{"formula": "Li3LaAs2", "sg": "P-3m1", "xc": "DFT-PBEsol", "volume [Å³ per atom]": 19}
{"formula": "InGa7Te3Se5", "sg": "P3m1", "case": "(0001) biaxial strain, ε = +3%", "xc": "rev-vdW-DF2", "volume [Å³ per atom]": 29}